According to r²SCAN-D4/SMD//B3LYP-D4 with no outer waters, the aqueous conversion of [FeCl2(OH)(H2O)]⁻ (distorted tetrahedral, quintet) to [FeCl2(OH)]⁻ (trigonal planar, quintet) (reaction balanced with liquid water) (remark: not checked against measurements) has a ΔG° at 25 °C of -2.0 kJ/mol.
At the ωB97M-V/SMD//B3LYP-D4 with no outer waters level, the aqueous conversion of [Co(NH3)(OH)(H2O)4]²⁺ (octahedral, singlet) to [Co(NH3)(OH)(H2O)4]²⁺ (octahedral, quintet) (remark: not checked against measurements) shows a ΔG° at 25 °C of 29.2 kJ/mol.
At the PBE0-D3(BJ)/SMD//B3LYP-D4 with no outer waters level, the aqueous conversion of [Sn(C5H7O2)(H2O)2]⁺ (distorted seesaw, singlet, ligand bound by 2 carbonyl O) to [Sn(C5H7O2)(H2O)3]⁺ (square pyramidal, singlet, ligand bound by 2 carbonyl O) (balanced by liquid water; ligand, in any protonation state: acetylacetonate) (remark: not checked against measurements) shows a ΔG° at 25 °C of 16.8 kJ/mol.
According to PBE0-D3(BJ)/SMD//B3LYP-D4 with no outer waters, the aqueous conversion of [In(HPO4)(H2O)5]⁺ (octahedral, singlet, ligand bound by 1 phosphoryl O, protonated at phosphoryl O) to [In(HPO4)(H2O)4]⁺ (octahedral, singlet, ligand bound by 2 phosphoryl O, protonated at phosphoryl O) (balanced by liquid water; ligand, in any protonation state: phosphate) (remark: not checked against measurements) has a ΔG° at 25 °C of 16.8 kJ/mol.
At the ωB97M-V/SMD//B3LYP-D4 with no outer waters level, the aqueous conversion of [Mg(NH3)(H2O)5]²⁺ (octahedral, singlet) to [Mg(NH3)(H2O)4]²⁺ (trigonal bipyramidal, singlet) (reaction balanced with liquid water) (remark: not checked against measurements) shows a ΔG° at 25 °C of 16.7 kJ/mol.
According to PBE0-D3(BJ)/SMD//B3LYP-D4 with no outer waters, the aqueous conversion of [MoO2(C2O4)(OH)(H2O)]⁻ (distorted octahedral, singlet, ligand bound by 2 carboxyl O) to [MoO2(C2O4)(OH)]⁻ (trigonal bipyramidal, singlet, ligand bound by 2 carboxyl O) (balanced by liquid water; ligand, in any protonation state: oxalate) (remark: not checked against measurements) has a ΔG° at 25 °C of -4.5 kJ/mol.
According to ωB97M-V/SMD//B3LYP-D4 with no outer waters, the aqueous conversion of [CeCl(OH)(H2O)6]²⁺ (dodecahedral, singlet) to [CeCl(OH)(H2O)7]²⁺ (capped square antiprismatic, singlet) (reaction balanced with liquid water) (remark: not checked against measurements) has a ΔG° at 25 °C of 14.3 kJ/mol.
At the ωB97M-V/SMD//B3LYP-D4 with 12 explicit outer waters and a learned potential's vibrations level, the aqueous conversion of [MoO2(C6H6O7)(OH)]⁻ (octahedral, singlet, ligand bound by 1 alcohol O and 2 carboxyl O, protonated at carboxyl O ×2) to [MoO2(C6H6O7)(OH)(H2O)]⁻ (octahedral, singlet, ligand bound by 1 alcohol O and 1 carboxyl O, protonated at carboxyl O ×2) (balanced by liquid water; ligand, in any protonation state: citrate) (remark: not checked against measurements; unsure by about 10 kJ/mol) shows a ΔG° at 25 °C of 20.0 kJ/mol.
At the PBE0-D3(BJ)/SMD//B3LYP-D4 with no outer waters level, the aqueous conversion of [In(C7H6N2)(H2O)5]³⁺ (octahedral, singlet, ligand bound by 1 ring N, protonated at ring N) to [In(C7H6N2)(H2O)6]³⁺ (pentagonal bipyramidal, singlet, ligand bound by 1 ring N, protonated at ring N) (balanced by liquid water; ligand, in any protonation state: benzimidazole) (remark: not checked against measurements) shows a ΔG° at 25 °C of 26.5 kJ/mol.
According to ωB97M-V/SMD//B3LYP-D4 with no outer waters, the aqueous conversion of [Ta(C6H4O2)2(OH)(H2O)2] (pentagonal bipyramidal, singlet, ligand bound by 4 phenolic O) to [Ta(C6H4O2)(C6H5O2)(OH)2(H2O)2] (pentagonal bipyramidal, singlet, ligand bound by 3 phenolic O, protonated at phenolic O) (balanced by liquid water; ligand, in any protonation state: catecholate) (remark: not checked against measurements) has a ΔG° at 25 °C of 14.6 kJ/mol.
According to r²SCAN-D4/SMD//B3LYP-D4 with no outer waters, the aqueous conversion of [Ti(C4H3O5)(OH)(H2O)2] (distorted octahedral, singlet, ligand bound by 1 alcohol O and 2 carboxyl O) to [Ti(C4H5O5)(OH)3] (octahedral, singlet, ligand bound by 1 alcohol OH and 2 carboxyl O, protonated at carboxyl O and coordinated alcohol O) (balanced by liquid water; ligand, in any protonation state: L-malate) (remark: not checked against measurements) has a ΔG° at 25 °C of 15.1 kJ/mol.
At the r²SCAN-D4/SMD//B3LYP-D4 with no outer waters level, the aqueous conversion of [Ce(C3H3O4)(H2O)7]²⁺ (capped square antiprismatic, doublet, ligand bound by 2 carboxyl O, protonated at carboxyl O) to [Ce(C3H3O4)(H2O)8]²⁺ (tricapped trigonal prismatic, doublet, ligand bound by 1 carboxyl O, protonated at carboxyl O) (balanced by liquid water; ligand, in any protonation state: malonate) (remark: not checked against measurements; Ce's f orbital was held fixed, which can move it by several kJ/mol) shows a ΔG° at 25 °C of 1.4 kJ/mol.